{"formula": "TiAu₂", "sg": "I4/mmm", "case": "Lu dopant on an Au site, 1 out of 18", "xc": "PBEsol+DMFT", "largest long-lived d-shell local moment in the paramagnetic state [Bohr magnetons]": 0.656, "highest instantaneous on-site magnetic moment of the d electrons [Bohr magnetons]": 1.726}